Simulation summary

crystal, symmetry, method, remark, total magnetic moment per atom [μB/atom]
BaNd2Sc2O7, P42/mnm, r2SCAN, 4f moments left out, 0.00